First-principles data

[DFT (r2SCAN)] Ta2Zn2O7 (C2/m, monoclinic): mean atomic volume = 13.4 Å³ per atom
[HSE06 + SOC] GaLa5Se8 (I-4, tetragonal): intrinsic carrier density at 900 K = 3.6e+15 per cm³
[HSE06 + SOC] GeSb2Se4 (R-3m, rhombohedral): S (undoped, τ ∝ 1/DOS, 300 K) = -79 uV/K, S (undoped, τ ∝ 1/DOS, 600 K) = -45 uV/K, S (undoped, τ ∝ 1/DOS, 900 K) = -52 uV/K
[r2SCAN + SOC] orthorhombic barium indate, electrons: 600 K Seebeck coefficient when doped to 1e+18 carriers per cubic centimeter = -421 uV/K, 600 K Seebeck coefficient when doped to 1e+19 carriers per cubic centimeter = -230 uV/K, 600 K Seebeck coefficient when doped to 1e+20 carriers per cubic centimeter = -80 uV/K